First-principles data

Calculations on a C atom (bonded to 3 H and C; one of 4 alike) of intact adsorbed Hf(OEt)4 on α-cristobalite SiO2(101) with 4.9 single silanols per nm² (coverage 0.61 per nm²) with PBEsol ΔSCF on r2SCAN+rVV10 geometries (remark: not checked against measurements; at best metastable, as a reacted form is lower) yield a core-level C 1s binding-energy shift (relative to C bonded to 3 H and C in gaseous Hf(OEt)4) of -0.33 eV.